First-principles data

Formula; System; Method; Lattice thermal conductivity κ_l along the highest-conductivity direction at 300 K, calculated using r²SCAN+U with a dispersion correction [W/m·K]; Directionally averaged isotopically pure lattice thermal conductivity κ_lat at 300 K from the Boltzmann transport equation with r²SCAN+U [W/m·K]; Four-phonon scattering fraction for heat-carrying modes at 300 K from the Boltzmann transport equation with r2SCAN+U [%]; MFP above which phonons contribute half of κ_L at 300 K from the Boltzmann transport equation with r²SCAN+U [nm]; BTE-calculated LTC along the a axis at 300 K using r2SCAN+U [W/m·K]; b-axis lattice thermal conductivity κ_l at T = 300 K from Boltzmann transport theory at the r²SCAN+U level [W/m·K]; experiment
beta-vanadium pentoxide; temperature: 300; r²SCAN+U+rVV10; 11.4; 6.66; 7.0; 18.7; 2.49; 11.39; V2O5 (Pmmn): thermal conductivity = 4.4 W/(m K) (298 K)